Relaxed structures from a DFT study of interstitial Ni at the Si core of the Frank partial of vacancy type in SiC (P63mc)

They can include metastable forms and reference structures, such as a clean host or a free molecule. Learned potentials proposed many of the starting structures, and made any amorphous part.

The defect in the perfect supercell (C384NiSi384, charge -2), relaxed in r2SCAN:
769
Lattice="15.992 -20.1532 0 15.992 20.1532 0 0 0 12.3107" pbc="T T T"
C 17.763 -15.733 0
Si 15.986 -15.111 0
C 10.659 -13.23 0
C 15.99 -13.224 -0.001
C 21.323 -13.227 -0.001
Si 14.213 -12.596 -0.001
Si 19.546 -12.599 0
C 15.992 -8.191 -0.001
C 21.322 -8.192 -0.001
Si 7.108 -7.562 0
Si 12.438 -7.561 0
Si 17.768 -7.561 0
Si 23.099 -7.561 0
C 7.108 -5.668 0.003
C 12.438 -5.667 0.003
C 17.767 -5.667 0.003
C 23.096 -5.667 0.003
Si 5.329 -5.043 0.004
Si 10.662 -5.043 0.002
Si 15.991 -5.042 0.003
Si 21.32 -5.043 0.003
Si 26.649 -5.044 0.002
C 5.337 -3.154 0
C 10.666 -3.155 0
C 15.993 -3.154 0
C 21.32 -3.154 0
C 26.647 -3.155 -0.001
Si 8.89 -2.524 -0.001
Si 14.217 -2.523 0
Si 19.545 -2.523 0
C 15.993 1.883 -0.001
C 21.321 1.884 -0.001
Si 7.114 2.516 -0.001
Si 12.441 2.515 -0.001
Si 17.769 2.515 0
Si 23.097 2.515 0
C 7.108 4.412 0.003
C 12.438 4.409 0.003
C 17.767 4.409 0.003
C 23.096 4.41 0.003
C 28.425 4.412 0.002
Si 5.331 5.038 0.001
Si 10.662 5.034 0.002
Si 15.991 5.032 0.003
Si 21.32 5.033 0.002
Si 26.649 5.035 0.002
C 10.662 6.922 0
C 15.991 6.92 0
C 21.321 6.921 0
Si 8.885 7.554 -0.001
Si 14.215 7.551 0
Si 19.545 7.552 0
Si 24.875 7.553 -0.001
C 10.66 11.96 -0.001
Si 12.436 12.59 0
C 12.432 14.484 0.002
C 17.762 14.477 0
C 0.833 -0.628 1.433
Si 2.725 0.056 1.439
Si 15.092 -17.623 1.528
C 15.097 -15.733 1.538
Si 13.321 -15.114 1.54
Si 18.655 -15.117 1.541
C 13.324 -13.227 1.539
C 18.656 -13.229 1.54
Si 11.548 -12.598 1.538
Si 16.88 -12.597 1.539
C 11.55 -10.704 1.535
C 16.882 -10.703 1.535
C 22.213 -10.703 1.535
Si 13.327 -10.08 1.536
Si 18.658 -10.08 1.536
C 7.998 -8.195 1.537
C 13.327 -8.192 1.538
C 18.657 -8.192 1.538
C 23.987 -8.192 1.538
Si 9.773 -7.562 1.538
Si 15.103 -7.56 1.539
Si 20.433 -7.561 1.538
Si 25.764 -7.562 1.538
C 9.775 -5.668 1.541
C 15.102 -5.667 1.542
C 20.431 -5.667 1.542
C 25.761 -5.667 1.542
Si 7.999 -5.045 1.542
Si 13.326 -5.043 1.541
Si 18.655 -5.043 1.541
Si 23.985 -5.043 1.541
C 2.674 -3.176 1.523
C 8.004 -3.156 1.538
C 13.329 -3.154 1.539
C 18.657 -3.154 1.539
C 23.984 -3.155 1.539
C 29.311 -3.155 1.535
Si 6.229 -2.523 1.538
Si 11.553 -2.524 1.538
Si 16.881 -2.524 1.539
Si 22.209 -2.523 1.538
Si 27.536 -2.524 1.536
C 6.247 -0.627 1.53
C 11.557 -0.629 1.535
C 16.883 -0.629 1.535
C 22.209 -0.629 1.535
C 27.528 -0.629 1.531
Si 8.014 -0.004 1.531
Si 13.332 -0.005 1.536
Si 18.658 -0.005 1.536
Si 23.984 -0.005 1.535
Si 29.3 -0.005 1.521
C 2.674 1.916 1.523
C 8.004 1.886 1.537
C 13.329 1.884 1.538
C 18.657 1.884 1.538
C 23.985 1.884 1.538
C 29.311 1.886 1.535
Si 4.456 2.528 1.538
Si 9.778 2.517 1.538
Si 15.105 2.515 1.539
Si 20.433 2.515 1.538
Si 25.761 2.516 1.538
C 4.445 4.419 1.542
C 9.775 4.411 1.541
C 15.102 4.408 1.542
C 20.432 4.409 1.542
C 25.761 4.41 1.542
Si 7.998 5.037 1.541
Si 13.326 5.033 1.541
Si 18.655 5.033 1.541
Si 23.985 5.034 1.541
C 7.997 6.925 1.538
C 13.326 6.921 1.539
C 18.657 6.921 1.539
C 23.987 6.922 1.539
Si 6.22 7.556 1.538
Si 11.55 7.553 1.538
Si 16.88 7.551 1.538
Si 22.21 7.552 1.538
C 11.55 9.447 1.535
C 16.881 9.444 1.535
C 22.213 9.446 1.535
Si 7.997 10.073 1.536
Si 13.327 10.07 1.536
Si 18.658 10.07 1.536
Si 23.989 10.071 1.535
C 13.324 11.957 1.538
C 18.657 11.957 1.538
Si 15.101 12.586 1.537
Si 20.435 12.587 1.539
C 15.097 14.476 1.538
C 20.437 14.478 1.543
Si 13.323 15.109 1.54
Si 18.658 15.099 1.536
Si 16.866 17.603 1.514
C 15.972 -18.237 3.076
Si 17.768 -17.646 3.077
C 17.765 -15.746 3.081
Si 15.988 -15.117 3.08
C 10.659 -13.23 3.078
C 15.991 -13.228 3.078
C 21.324 -13.225 3.078
Si 14.214 -12.598 3.077
Si 19.546 -12.598 3.077
C 8.885 -10.706 3.074
C 14.216 -10.704 3.074
C 19.547 -10.703 3.074
Si 10.662 -10.081 3.075
Si 15.993 -10.079 3.075
Si 21.324 -10.08 3.075
C 10.662 -8.193 3.077
C 15.992 -8.191 3.077
C 21.322 -8.191 3.077
Si 7.11 -7.566 3.078
Si 12.438 -7.561 3.078
Si 17.768 -7.561 3.077
Si 23.099 -7.561 3.078
C 7.114 -5.675 3.081
C 12.438 -5.667 3.081
C 17.767 -5.667 3.081
C 23.096 -5.667 3.08
Si 5.338 -5.056 3.081
Si 10.661 -5.043 3.08
Si 15.991 -5.042 3.08
Si 21.32 -5.043 3.08
Si 26.65 -5.043 3.08
C 5.355 -3.174 3.079
C 10.666 -3.155 3.078
C 15.993 -3.154 3.078
C 21.32 -3.154 3.078
C 26.649 -3.154 3.078
Si 3.582 -2.549 3.075
Si 8.89 -2.525 3.078
Si 14.217 -2.524 3.077
Si 19.545 -2.523 3.077
Si 24.873 -2.524 3.077
Ni 1.778 -0.926 3.077
C 3.675 -0.627 3.068
C 8.897 -0.629 3.074
C 14.22 -0.629 3.074
C 19.546 -0.629 3.074
C 24.872 -0.629 3.074
C 30.158 -0.635 3.073
Si 5.373 0.007 3.073
Si 10.67 -0.005 3.075
Si 15.995 -0.005 3.075
Si 21.322 -0.005 3.074
Si 26.647 -0.005 3.074
Si 31.872 0.057 3.075
C 5.345 1.897 3.077
C 10.666 1.884 3.077
C 15.993 1.883 3.077
C 21.321 1.884 3.077
C 26.649 1.885 3.077
Si 7.119 2.522 3.078
Si 12.441 2.515 3.078
Si 17.769 2.514 3.077
Si 23.097 2.515 3.077
Si 28.426 2.516 3.077
C 7.112 4.416 3.081
C 12.438 4.409 3.081
C 17.767 4.409 3.081
C 23.096 4.409 3.08
C 28.426 4.412 3.081
Si 5.334 5.041 3.08
Si 10.662 5.034 3.08
Si 15.99 5.033 3.08
Si 21.32 5.033 3.08
Si 26.649 5.035 3.08
C 10.661 6.922 3.078
C 15.991 6.92 3.078
C 21.322 6.921 3.078
Si 8.885 7.554 3.077
Si 14.215 7.551 3.077
Si 19.545 7.552 3.077
Si 24.875 7.553 3.077
C 8.886 9.448 3.074
C 14.216 9.445 3.074
C 19.547 9.445 3.074
Si 10.662 10.072 3.075
Si 15.993 10.069 3.075
Si 21.325 10.069 3.074
C 10.66 11.96 3.077
C 15.991 11.956 3.077
C 21.325 11.955 3.077
Si 12.437 12.59 3.078
Si 17.768 12.588 3.078
C 12.434 14.485 3.081
C 17.765 14.481 3.081
Si 15.981 15.097 3.08
C 15.971 16.977 3.077
Si 14.206 17.619 3.077
Si 15.092 -17.624 4.627
C 15.097 -15.733 4.623
Si 13.321 -15.114 4.62
Si 18.656 -15.118 4.62
C 13.324 -13.227 4.617
C 18.657 -13.229 4.616
Si 11.548 -12.598 4.616
Si 16.88 -12.597 4.616
C 11.55 -10.704 4.613
C 16.882 -10.703 4.613
C 22.213 -10.703 4.613
Si 13.327 -10.079 4.613
Si 18.658 -10.08 4.613
C 7.997 -8.195 4.617
C 13.327 -8.192 4.616
C 18.657 -8.192 4.616
C 23.987 -8.192 4.616
Si 9.773 -7.562 4.617
Si 15.103 -7.561 4.616
Si 20.433 -7.561 4.616
Si 25.764 -7.562 4.616
C 9.774 -5.668 4.62
C 15.103 -5.667 4.619
C 20.432 -5.667 4.619
C 25.761 -5.668 4.619
Si 7.998 -5.044 4.619
Si 13.326 -5.043 4.619
Si 18.655 -5.043 4.619
Si 23.985 -5.043 4.619
C 2.673 -3.176 4.631
C 8.004 -3.156 4.618
C 13.329 -3.155 4.617
C 18.657 -3.154 4.617
C 23.984 -3.154 4.616
C 29.311 -3.155 4.62
Si 6.23 -2.524 4.617
Si 11.553 -2.524 4.617
Si 16.881 -2.523 4.616
Si 22.209 -2.523 4.616
Si 27.536 -2.524 4.618
C 6.245 -0.627 4.617
C 11.557 -0.629 4.613
C 16.883 -0.629 4.613
C 22.209 -0.629 4.613
C 27.528 -0.629 4.617
Si 8.014 -0.004 4.617
Si 13.332 -0.005 4.614
Si 18.658 -0.005 4.613
Si 23.984 -0.005 4.614
Si 29.3 -0.005 4.627
C 2.674 1.917 4.63
C 8.004 1.886 4.617
C 13.33 1.884 4.616
C 18.657 1.884 4.616
C 23.985 1.884 4.615
C 29.312 1.886 4.618
Si 4.456 2.53 4.617
Si 9.778 2.516 4.617
Si 15.105 2.514 4.616
Si 20.433 2.515 4.616
Si 25.761 2.516 4.616
C 4.445 4.42 4.62
C 9.774 4.411 4.62
C 15.103 4.408 4.619
C 20.432 4.409 4.619
C 25.761 4.41 4.619
Si 7.998 5.037 4.62
Si 13.326 5.033 4.619
Si 18.656 5.033 4.619
Si 23.985 5.034 4.619
C 7.997 6.925 4.617
C 13.326 6.921 4.617
C 18.657 6.92 4.617
C 23.986 6.922 4.617
Si 6.221 7.556 4.617
Si 11.55 7.553 4.616
Si 16.88 7.551 4.616
Si 22.21 7.552 4.616
C 11.55 9.447 4.613
C 16.882 9.444 4.613
C 22.212 9.446 4.614
Si 7.997 10.073 4.614
Si 13.327 10.07 4.614
Si 18.658 10.069 4.613
Si 23.989 10.071 4.614
C 13.324 11.957 4.616
C 18.657 11.956 4.616
Si 15.101 12.586 4.617
Si 20.436 12.587 4.617
C 15.097 14.476 4.623
C 20.437 14.477 4.619
Si 13.323 15.109 4.62
Si 18.659 15.098 4.625
Si 16.865 17.604 4.639
C 0.829 -0.626 4.712
Si 2.723 0.058 4.709
C 15.983 -18.255 6.163
Si 17.761 -17.624 6.166
C 17.763 -15.733 6.162
Si 15.986 -15.111 6.161
C 10.659 -13.23 6.155
C 15.99 -13.224 6.156
C 21.323 -13.227 6.156
Si 14.213 -12.596 6.155
Si 19.546 -12.598 6.155
C 8.886 -10.706 6.152
C 14.216 -10.702 6.152
C 19.547 -10.704 6.152
Si 10.662 -10.08 6.152
Si 15.993 -10.079 6.152
Si 21.324 -10.08 6.153
C 10.662 -8.192 6.155
C 15.992 -8.191 6.155
C 21.322 -8.192 6.155
Si 7.108 -7.562 6.155
Si 12.438 -7.561 6.155
Si 17.768 -7.561 6.155
Si 23.099 -7.561 6.155
C 7.107 -5.668 6.159
C 12.438 -5.667 6.159
C 17.767 -5.667 6.158
C 23.096 -5.667 6.158
Si 5.329 -5.044 6.157
Si 10.662 -5.043 6.158
Si 15.991 -5.042 6.158
Si 21.32 -5.043 6.157
Si 26.649 -5.044 6.158
C 5.337 -3.154 6.157
C 10.666 -3.155 6.156
C 15.993 -3.154 6.155
C 21.32 -3.154 6.155
C 26.647 -3.155 6.156
Si 3.556 -2.535 6.158
Si 8.89 -2.524 6.156
Si 14.217 -2.523 6.155
Si 19.545 -2.523 6.155
Si 24.872 -2.524 6.155
C 3.582 -0.635 6.188
C 8.899 -0.629 6.155
C 14.22 -0.629 6.152
C 19.546 -0.629 6.152
C 24.87 -0.629 6.153
C 30.189 -0.627 6.166
Si 5.356 -0.006 6.157
Si 10.671 -0.005 6.154
Si 15.995 -0.005 6.152
Si 21.321 -0.005 6.152
Si 26.644 -0.004 6.155
Si 31.962 0.008 6.182
C 5.337 1.885 6.156
C 10.667 1.884 6.155
C 15.993 1.883 6.154
C 21.321 1.884 6.154
C 26.647 1.885 6.155
Si 7.114 2.516 6.156
Si 12.441 2.515 6.155
Si 17.769 2.515 6.155
Si 23.097 2.515 6.155
Si 28.423 2.517 6.157
C 7.108 4.411 6.159
C 12.438 4.409 6.158
C 17.767 4.409 6.158
C 23.096 4.41 6.158
C 28.425 4.412 6.159
Si 5.331 5.038 6.159
Si 10.662 5.034 6.158
Si 15.991 5.032 6.158
Si 21.32 5.033 6.157
Si 26.649 5.035 6.158
C 10.662 6.922 6.156
C 15.991 6.92 6.155
C 21.321 6.921 6.156
Si 8.885 7.554 6.155
Si 14.215 7.551 6.155
Si 19.545 7.552 6.155
Si 24.875 7.553 6.155
C 8.886 9.448 6.152
C 14.216 9.445 6.152
C 19.547 9.445 6.152
Si 10.662 10.072 6.152
Si 15.993 10.067 6.152
Si 21.324 10.07 6.153
C 10.66 11.96 6.154
C 15.99 11.954 6.155
C 21.323 11.958 6.156
Si 12.436 12.589 6.155
Si 17.767 12.586 6.157
C 12.432 14.484 6.159
C 17.762 14.476 6.162
Si 15.983 15.096 6.165
C 15.977 16.977 6.172
Si 14.207 17.628 6.16
Si 15.094 -17.628 7.699
C 15.096 -15.735 7.7
Si 13.32 -15.115 7.698
Si 18.655 -15.114 7.698
C 13.324 -13.227 7.694
C 18.657 -13.226 7.695
Si 11.548 -12.598 7.694
Si 16.88 -12.596 7.694
C 11.55 -10.704 7.691
C 16.882 -10.702 7.691
C 22.213 -10.704 7.691
Si 7.997 -10.081 7.691
Si 13.327 -10.079 7.691
Si 18.659 -10.079 7.691
C 7.997 -8.193 7.694
C 13.327 -8.191 7.694
C 18.657 -8.191 7.693
C 23.987 -8.193 7.693
Si 9.773 -7.561 7.694
Si 15.103 -7.56 7.694
Si 20.433 -7.561 7.694
Si 25.763 -7.562 7.694
C 9.773 -5.667 7.697
C 15.103 -5.666 7.697
C 20.431 -5.667 7.697
C 25.76 -5.668 7.697
Si 7.996 -5.043 7.697
Si 13.326 -5.042 7.697
Si 18.655 -5.042 7.696
Si 23.984 -5.043 7.696
C 2.661 -3.155 7.697
C 8.001 -3.155 7.695
C 13.33 -3.154 7.695
C 18.657 -3.154 7.694
C 23.983 -3.155 7.694
C 29.309 -3.157 7.697
Si 6.224 -2.523 7.695
Si 11.554 -2.524 7.694
Si 16.881 -2.524 7.694
Si 22.208 -2.523 7.694
Si 27.535 -2.524 7.695
C 0.882 -0.627 7.702
C 6.235 -0.629 7.696
C 11.559 -0.629 7.691
C 16.883 -0.629 7.69
C 22.207 -0.629 7.691
C 27.529 -0.629 7.694
Si 2.661 -0.005 7.704
Si 8.008 -0.005 7.693
Si 13.332 -0.005 7.691
Si 18.658 -0.005 7.691
Si 23.982 -0.005 7.691
Si 29.304 -0.004 7.697
C 2.663 1.886 7.695
C 8.001 1.885 7.694
C 13.33 1.884 7.694
C 18.657 1.883 7.693
C 23.983 1.884 7.693
C 29.311 1.887 7.696
Si 4.442 2.516 7.694
Si 9.777 2.515 7.694
Si 15.105 2.515 7.694
Si 20.433 2.515 7.694
Si 25.759 2.517 7.694
C 4.44 4.412 7.697
C 9.773 4.41 7.697
C 15.103 4.408 7.697
C 20.432 4.409 7.697
C 25.76 4.411 7.697
Si 7.996 5.035 7.697
Si 13.326 5.033 7.697
Si 18.655 5.033 7.696
Si 23.984 5.034 7.696
C 7.996 6.923 7.695
C 13.326 6.921 7.695
C 18.657 6.92 7.694
C 23.986 6.922 7.694
Si 6.22 7.555 7.694
Si 11.55 7.553 7.694
Si 16.881 7.551 7.694
Si 22.21 7.553 7.694
C 11.55 9.446 7.691
C 16.882 9.444 7.691
C 22.213 9.447 7.691
Si 7.997 10.072 7.691
Si 13.327 10.069 7.691
Si 18.659 10.07 7.692
C 13.324 11.956 7.694
C 18.657 11.957 7.694
Si 15.101 12.585 7.695
Si 20.433 12.591 7.694
C 15.095 14.476 7.701
C 20.431 14.486 7.697
Si 13.321 15.107 7.699
Si 18.652 15.109 7.696
Si 16.875 17.628 7.697
C 15.985 -18.264 9.232
Si 17.764 -17.636 9.232
C 17.764 -15.74 9.236
Si 15.987 -15.113 9.235
C 10.659 -13.229 9.233
C 15.991 -13.225 9.233
C 21.323 -13.229 9.233
Si 14.214 -12.597 9.233
Si 19.546 -12.597 9.232
C 8.885 -10.705 9.23
C 14.216 -10.703 9.229
C 19.548 -10.703 9.229
Si 10.662 -10.08 9.23
Si 15.993 -10.079 9.23
Si 21.324 -10.08 9.23
C 10.662 -8.192 9.232
C 15.992 -8.191 9.232
C 21.322 -8.191 9.232
Si 7.107 -7.561 9.233
Si 12.438 -7.561 9.233
Si 17.769 -7.561 9.233
Si 23.098 -7.561 9.233
C 7.106 -5.667 9.236
C 12.438 -5.667 9.236
C 17.767 -5.667 9.236
C 23.096 -5.667 9.236
Si 5.328 -5.043 9.236
Si 10.661 -5.043 9.236
Si 15.991 -5.042 9.235
Si 21.32 -5.043 9.235
Si 26.647 -5.044 9.235
C 5.332 -3.154 9.233
C 10.666 -3.154 9.233
C 15.993 -3.154 9.233
C 21.32 -3.154 9.233
C 26.645 -3.156 9.233
Si 3.552 -2.524 9.232
Si 8.89 -2.524 9.233
Si 14.218 -2.524 9.233
Si 19.544 -2.523 9.232
Si 24.871 -2.524 9.232
C 3.559 -0.629 9.228
C 8.897 -0.629 9.229
C 14.221 -0.629 9.229
C 19.545 -0.629 9.229
C 24.868 -0.629 9.229
C 30.199 -0.629 9.229
Si 5.338 -0.005 9.229
Si 10.67 -0.005 9.23
Si 15.996 -0.005 9.23
Si 21.321 -0.005 9.23
Si 26.643 -0.004 9.23
Si 31.977 -0.003 9.23
C 5.333 1.885 9.232
C 10.666 1.884 9.232
C 15.994 1.883 9.232
C 21.32 1.884 9.232
C 26.646 1.886 9.232
Si 7.11 2.515 9.233
Si 12.441 2.515 9.233
Si 17.769 2.514 9.233
Si 23.096 2.515 9.233
Si 28.422 2.518 9.233
C 7.106 4.41 9.236
C 12.438 4.409 9.236
C 17.767 4.409 9.236
C 23.096 4.41 9.236
C 28.423 4.413 9.236
Si 5.329 5.035 9.236
Si 10.661 5.034 9.235
Si 15.991 5.033 9.235
Si 21.32 5.033 9.235
Si 26.648 5.036 9.235
C 10.661 6.922 9.233
C 15.992 6.92 9.233
C 21.321 6.921 9.233
Si 8.885 7.553 9.233
Si 14.215 7.551 9.233
Si 19.545 7.552 9.232
Si 24.875 7.554 9.232
C 8.885 9.447 9.23
C 14.216 9.445 9.23
C 19.548 9.445 9.23
Si 10.662 10.071 9.23
Si 15.994 10.068 9.23
Si 21.324 10.071 9.23
C 10.659 11.959 9.232
C 15.992 11.954 9.232
C 21.323 11.96 9.232
Si 12.435 12.589 9.233
Si 17.767 12.589 9.233
C 12.43 14.483 9.236
C 17.764 14.483 9.236
Si 15.985 15.106 9.235
C 15.985 16.994 9.233
Si 14.208 17.627 9.232
Si 15.094 -17.629 10.767
C 15.096 -15.735 10.772
Si 13.32 -15.115 10.773
Si 18.655 -15.114 10.773
C 13.324 -13.227 10.772
C 18.657 -13.227 10.771
Si 11.548 -12.598 10.771
Si 16.88 -12.595 10.771
C 11.551 -10.704 10.768
C 16.882 -10.702 10.768
C 22.212 -10.704 10.768
Si 7.996 -10.081 10.769
Si 13.327 -10.079 10.769
Si 18.659 -10.079 10.769
C 7.996 -8.193 10.771
C 13.327 -8.191 10.771
C 18.657 -8.191 10.771
C 23.987 -8.193 10.771
Si 9.773 -7.561 10.772
Si 15.103 -7.56 10.771
Si 20.433 -7.56 10.772
Si 25.763 -7.562 10.771
C 9.773 -5.667 10.775
C 15.103 -5.666 10.775
C 20.432 -5.667 10.775
C 25.759 -5.668 10.775
Si 7.996 -5.043 10.774
Si 13.326 -5.042 10.774
Si 18.656 -5.042 10.774
Si 23.984 -5.043 10.774
C 2.661 -3.155 10.769
C 8.001 -3.155 10.772
C 13.33 -3.155 10.772
C 18.657 -3.154 10.772
C 23.983 -3.155 10.772
C 29.309 -3.157 10.769
Si 6.225 -2.524 10.771
Si 11.554 -2.524 10.771
Si 16.881 -2.523 10.771
Si 22.208 -2.524 10.771
Si 27.535 -2.524 10.77
C 0.882 -0.627 10.755
C 6.235 -0.629 10.762
C 11.559 -0.629 10.767
C 16.883 -0.629 10.768
C 22.207 -0.629 10.768
C 27.53 -0.629 10.765
Si 2.661 -0.005 10.753
Si 8.008 -0.005 10.766
Si 13.333 -0.005 10.768
Si 18.658 -0.005 10.769
Si 23.982 -0.005 10.768
Si 29.304 -0.004 10.763
C 2.663 1.886 10.769
C 8.001 1.884 10.77
C 13.33 1.884 10.771
C 18.657 1.884 10.771
C 23.983 1.884 10.771
C 29.311 1.887 10.768
Si 4.442 2.516 10.772
Si 9.777 2.515 10.771
Si 15.105 2.514 10.771
Si 20.433 2.515 10.772
Si 25.759 2.517 10.771
C 4.44 4.412 10.775
C 9.773 4.41 10.774
C 15.103 4.408 10.774
C 20.432 4.409 10.774
C 25.759 4.411 10.775
Si 7.996 5.035 10.774
Si 13.326 5.033 10.774
Si 18.656 5.033 10.774
Si 23.984 5.035 10.774
C 7.996 6.923 10.772
C 13.326 6.921 10.772
C 18.657 6.92 10.772
C 23.986 6.923 10.772
Si 6.22 7.555 10.771
Si 11.55 7.553 10.771
Si 16.88 7.551 10.771
Si 22.21 7.553 10.771
C 11.55 9.446 10.768
C 16.882 9.444 10.768
C 22.212 9.447 10.768
Si 7.997 10.072 10.769
Si 13.327 10.07 10.769
Si 18.658 10.07 10.768
C 13.324 11.956 10.771
C 18.657 11.957 10.77
Si 15.1 12.585 10.77
Si 20.433 12.591 10.772
C 15.095 14.476 10.771
C 20.432 14.486 10.775
Si 13.321 15.108 10.772
Si 18.653 15.109 10.775
Si 16.874 17.63 10.767
C 15.983 -18.255 12.302
Si 17.761 -17.624 12.3
C 8.886 -10.706 12.306
C 14.216 -10.702 12.307
C 19.547 -10.704 12.307
Si 10.662 -10.08 12.307
Si 15.993 -10.079 12.308
Si 21.324 -10.08 12.308
C 10.662 -8.192 12.309
Si 3.557 -2.534 12.306
Si 24.872 -2.524 12.309
C 3.582 -0.635 12.267
C 8.899 -0.629 12.303
C 14.22 -0.629 12.307
C 19.546 -0.629 12.307
C 24.869 -0.629 12.306
C 30.19 -0.627 12.293
Si 5.356 -0.005 12.302
Si 10.671 -0.005 12.306
Si 15.995 -0.005 12.308
Si 21.321 -0.005 12.308
Si 26.644 -0.004 12.304
Si 31.964 0.007 12.277
C 5.337 1.886 12.309
C 10.667 1.884 12.309
C 26.647 1.885 12.308
Si 28.423 2.517 12.308
C 8.886 9.448 12.307
C 14.216 9.445 12.307
C 19.547 9.446 12.307
Si 10.662 10.072 12.307
Si 15.993 10.067 12.307
Si 21.324 10.071 12.307
C 15.99 11.954 12.308
C 21.323 11.958 12.309
Si 17.767 12.586 12.309
Si 15.983 15.096 12.307
C 15.976 16.978 12.293
Si 14.207 17.628 12.304
